DFT results

Within r2SCAN+U, tetragonal CrBe4O5 [P42/mmc] is found to have a V/N of 7.7 A^3/atom.
Ca2MnO2(OH)3 [P-1] was studied in r2SCAN+U+rVV10, where its V/N equals 11.0 A^3/atom.
Mn2CoSi [Pnma] was studied in r2SCAN+rVV10, where its V/N equals 11.9 A^3/atom.
Within r2SCAN, tetragonal Rh2EuAs2 [I4/mmm] is found to have a V/N of 19.1 A^3/atom.
Within r2SCAN, orthorhombic Bi2Cd2LiK [Amm2] is found to have a V/N of 31.6 A^3/atom.
Within r2SCAN+rVV10, cubic Be13Zr [Fm-3c] is found to have a V/N of 8.9 A^3/atom.
Within r2SCAN, tetragonal Pt2ThSi2 [P4/nmm] is found to have a V/N of 17.9 A^3/atom.
rhombohedral Ru5Nb2TaTi2 [R-3m] was studied in PBE, where its V/N equals 15.5 A^3/atom.
Dy2YO4I [Cmcm] was studied in PBE, where its V/N equals 18.1 A^3/atom.
Within r2SCAN+U, monoclinic VCrZnO5 [C2/c] is found to have a V/N of 11.9 A^3/atom.
Within r2SCAN+U, monoclinic Cr2BO3F3 [P2/c] is found to have a V/N of 9.6 A^3/atom.
Within r2SCAN, tetragonal Mn4TmGe2 [P42/mnm] is found to have a V/N of 16.6 A^3/atom.